Computed values

When Pd8AgTe2 (space group C2/m, No. 12) is calculated with PET-MAD-S 1.6 (machine-learned potential) (remark: without LO-TO splitting), the highest phonon wavenumber at q = 0 (without LO–TO splitting) is 206 1/cm.
When the O_F defect in Sr2CN2F2 (space group P-3m1, No. 164) (1 in every 8 substituted) is calculated with hybrid DFT (HSE06) (remark: doubtful: the run may have ended in a false, metastable or unconverged electronic or spin state), the calculated largest E_g near the Fermi energy is 4.425 eV, the calculated HOMO-LUMO energy gap ΔE_HL is 0.000 eV and the highest spin magnetic moment among all atomic sites is 0.312 μB.
When Sr6AlInO2 (space group Fm-3m, No. 225) is calculated with vdW-DF-cx, the calculated electronic band gap is 0.00 eV.
We ran DFT (LDA) on Cd substituting for Sn (10-fold site) in Pt2Sn3 (space group P63/mmc) (16.7% Cd) and found that its mean density of states in a window of roughly ±0.4 eV centred on E_F is 0.326 states/eV per atom.
When the Sc_Ta defect in Ta3W2Mo3 (space group R-3m, No. 166) (1 in every 12 substituted) is calculated with r²SCAN+rVV10+SOC, the mean density of states in a window of roughly ±0.4 eV centred on E_F is 0.617 states/eV per atom.
We ran TASK on Ag2TiTe3 (space group Cmc21, No. 36) and found that its calculated electronic band gap is 0.61 eV.
We ran DFT (PBEsol) on Pb5SSe2Te2 (space group I4mm, No. 107) and found that its volume per atom is 30.1 Å^3/atom.
When CaSnF6(001) surface (space group Fm-3m, No. 225) (12.7 Å thick film) is calculated with MS2, the VBM depth below vacuum is 9.45 eV.